When tetragonal Ba₃SnHf₂O₉ [P4/mmm] is calculated with MACE-MPA-0 (machine-learned potential), the softest optical mode frequency at q = 0 (negative if unstable) is 66.72 cm-1.
When rhombohedral ordered Ge₁.₅Si₁.₅N₄ [R3] is calculated with HSE06@PBE, the theoretical electronic band gap is 4.33 eV.
When orthorhombic CrMnO₄ [Cmmm] is calculated with revPBE, the magnetization M is 0.16 μB per atom. In the lab, Mn0.5Cr0.5O2 (alloy, orthorhombically distorted rutile, CaCl2 type, Pnnm) shows a saturation moment per atom of 0.107 μB.
We ran PET-OMat-S (machine-learned potential) on Fe6PtNi [P4/mmm] (-0.75% uniaxial strain along [110]) (remark: doubtful: it relaxed to a cell whose proportions differ from the given one's by over 8%) and found that its cell volume per atom is 12.2 A^3/atom.
When Ca3ZnO4 [Pm-3m] is calculated with SCAN, the m_h* (harmonic average over directions) is 1.073 m₀ and the relative energy vs. the Imm2 polymorph is -55.69 meV/atom.
When GaAlNAs [Pmm2] is calculated with DFT-PBEsol, the cell volume per atom is 16.0 A^3/atom.
We ran RPBE on hexagonal zinc telluride (ZnTe) [P6₃mc] (initial structure: P63mc, variant 2) and found that its theoretical electronic band gap is 1.48 eV. Measurements on ZnTe (phase not stated) find a band gap of 2.26 eV (300 K, direct; zincblende and wurtzite not distinguished).
When theta-tantalum nitride (-3% biaxial (0001) strain at constant perpendicular cell length) is calculated with DFT-PBE, the density of states N(E) averaged over approximately E_F ± 0.2 eV is 0.029 states/eV per atom, the strain energy E_s is 55.40 meV/atom and the average in-plane stress (tensile positive) is -29.35 GPa.